Sc₃CuAg₂Se₆ (P-31m, No. 162); DFT (r2SCAN); conduction-band effective mass: 0.53 m_0
GeBiTe₃ (C2/m, No. 12); DFT (r2SCAN) (remark: doubtful: it includes the strain energy of another functional's geometry); formation energy: -0.1 eV atom⁻¹
Sr₂Au₂Al(100) surface (Fdd2, No. 43), t_film = 8.1 Å; hybrid DFT (HSE06); electron work function: 2.9 eV
Mg2InCuAl3Ge2 (Amm2); r2SCAN+SOC; volume: 18 A^3/atom
Nb₃WMo₂, (010) surface slab, ~8 Å slab cut parallel to {100} of the tetragonal parent structure, with Cu occupying the outermost Mo sites; HISS; DOS near E_F (about ±0.2 eV): 0.585 states/eV per atom
BaSb3 (C2/m), Sn substituting for Sb (3-fold site), 1 in 24; DFT (LDA) (remark: doubtful: it includes the strain energy of another functional's geometry); substitution energy E_sub: -0.1 eV
KGdPdO3 (C2/m), (100) surface, 6.3 Å film; hybrid DFT (HSE06); electron affinity (EA): 1.8 eV
CsY₂TlSe₄(11-20) surface (P-6m2, No. 187), t_film = 6.2 Å; DFT (PBEsol); IP: 4.1 eV
rock-salt SrS (Fm-3m), neutral Sr vacancy, 32-atom cell, S-rich; DFT (PBEsol); energy of formation: 3.2 eV
MgCdZn₃Te₅, (010) surface slab, film thickness ~9 Å, plane indexed on the ordered lattice, S replacing the outermost Te atoms; hybrid DFT (HSE06); IP: 6.0 eV
Ba₅Cr₅O₁₄ (P-3m1, No. 164), F_O (2-fold site), substitution level 1/14; hybrid DFT (HSE06) (remark: not the ground state); substitution energy E_sub: -1.4 eV
NiAu₃ (C2/m, No. 12), Zn_Ni, substitution level 1/8; DFT (PBEsol); substitution energy E_sub: -0.8 eV